Cs₂KAsBr₆ (Fm3̄m, cubic)
functional: r2SCAN
magnetic moment: 0.0 μB/atom

P2TeS2 (C2/m)
functional: r²SCAN+rVV10
volume: 23 Å³/atom